Simulation summary

Task: estimate the GGA-PBEsol result for MnFeCo [I4mm] (+1% uniaxial strain along [100]) (remark: doubtful).
Answer: spin polarisation near the Fermi level 46.68 %